{"compound": "Sc2HfRh3", "space_group": "P4/mmm", "method": "DFT (r2SCAN)", "Drude plasma frequency [eV]": 5.09, "rms Fermi velocity ⟨v_F²⟩^(1/2) [×10⁵ m/s]": 4.95, "product of electrical resistivity ρ and carrier mean free path λ [×10⁻¹⁶ Ω m²]": 10.4, "smallest intraband plasma frequency [eV]": 5.05, "plasma frequency along the direction where it is highest [eV]": 5.16, "ρ × λ (best axis) [×10⁻¹⁶ Ω m²]": 10.1}